First-principles data

TiCu$_{2}$ (No. 63), (100) slab, 15.7 Å film; HISS; work function: 4.93 eV
PdAg$_{4}$Sn, (100)-oriented film, about 9 Å thick (on the ordered crystal's own axes), with Ni for the outermost Ag; DFT-PBEsol; work function: 4.80 eV
Si$_{3}$C (No. 63), (001) slab, 8.3 Å film; DFT-r2SCAN; work function: 4.80 eV
CaZn$_{3}$Ga (No. 107), (100) slab, 8.3 Å film; DFT-PBEsol; work function: 3.52 eV
CoNi5 (P-6m2), (11-20) surface, 3.7 Å film; DFT-HSE06 (remark: doubtful: the run may have ended in a false, metastable or unconverged electronic or spin state); work function: 4.26 eV
SrY$_{2}$Ni$_{4}$Ga$_{2}$ (No. 12), (001) slab, 7.8 Å film; DFT-r2SCAN; work function: 3.09 eV
CoNiCu2 (P3m1), (11-20) surface, 3.7 Å film; DFT-HSE06 (remark: doubtful); work function: 4.27 eV
Y$_{2}$IrNi (No. 11), (100) slab, 10.4 Å film; DFT-PBEsol; work function: 2.88 eV
Hf$_{3}$N (No. 182), (11$\bar{2}$0) slab, 5.5 Å film; DFT-HSE06; work function: 3.38 eV
Nb$_{3}$Se$_{4}$ (No. 176), (0001) slab, 3.4 Å film; DFT-PBEsol; work function: 4.45 eV
YHf$_{2}$N$_{3}$, (11$\bar{2}$0)-oriented film, about 10 Å thick (on the ordered crystal's own axes), with Sc for the outermost Y; DFT-r2SCAN; work function: 2.99 eV
WNi$_{2}$ (No. 191), (10$\bar{1}$0) slab, 14.0 Å film; DFT-HSE06; work function: 4.85 eV
HfTiSi (P4/nmm), (100) surface, 11.2 Å film; DFT-HSE06; work function: 3.97 eV
SrIr$_{2}$Si$_{2}$ (No. 129), (100) slab, 6.2 Å film; DFT-HSE06 (remark: doubtful); work function: 3.68 eV
MgY2Se3, (001) film, about 9 Å thick (on the ordered crystal's own axes), with Dy for the outermost Y; PBEsol+U; work function: 2.21 eV
V$_{4}$MoIr$_{5}$ (No. 123), (110) slab, 5.8 Å film; DFT (LDA); work function: 4.66 eV
LaPd$_{4}$Sn$_{2}$ (No. 136), (100) slab, 8.0 Å film; DFT-PBEsol; work function: 3.90 eV
Mo$_{3}$MnGa$_{2}$C$_{2}$ (No. 156), (11$\bar{2}$0) slab, 6.0 Å film; DFT-HSE06; work function: 3.99 eV
Au$_{3}$Sn$_{2}$Ge$_{2}$ (No. 12), (001) slab, 6.2 Å film; rev-vdW-DF2; work function: 4.28 eV
Pt$_{5}$PdCu$_{6}$ (No. 10), (001) slab, 19.5 Å film; DFT-HSE06; work function: 5.25 eV
ZrNbGa (No. 139), (100) slab, 9.6 Å film; DFT-HSE06; work function: 3.69 eV
CoPt$_{3}$ (No. 166), (11$\bar{2}$0) slab, 4.1 Å film; DFT-HSE06; work function: 4.68 eV
SrB2C2 (P4/mbm), (100) surface, 13.5 Å film; DFT-PBEsol; work function: 4.25 eV
Mg2PdSn2, (101) film, about 9 Å thick (on the ordered crystal's own axes), with In for the outermost Mg; DFT-PBEsol; work function: 4.18 eV
Ru$_{2}$PtAg (No. 160), (11$\bar{2}$0) slab, 6.8 Å film; BEEF-vdW; work function: 4.73 eV
Pt$_{2}$CuAl (No. 139), (100) slab, 9.9 Å film; SOGGA; work function: 4.94 eV
BaNiZnAs$_{2}$ (No. 119), (100) slab, 8.2 Å film; DFT-r2SCAN; work function: 3.86 eV
Sc$_{2}$S (No. 129), (101) slab, 10.1 Å film; DFT (LDA); work function: 2.90 eV
AuAg$_{5}$ (No. 189), (10$\bar{1}$0) slab, 12.9 Å film; GAM; work function: 4.01 eV
MgHfSb (P4/nmm), (001) surface, 22.0 Å film; PBEsol+SOC; work function: 3.82 eV
AgCuZn$_{2}$ (No. 166), (11$\bar{2}$0) slab, 6.9 Å film; vdW-DF-C09; work function: 4.06 eV
Fe10Si, (100) film, about 10 Å thick, with Co for the outermost Fe; optB88-vdW; work function: 4.09 eV